Simulation summary

HSEsol predicts that tetragonal Cu2VS4 [#111] has an electronic density of states near the Fermi level (within about 0.4 eV) of 0.513 states/eV per atom. r²SCAN predicts that YNi [Cmcm] has a lowest zone-centre optic mode frequency (negative when imaginary) of 125.3 cm⁻¹.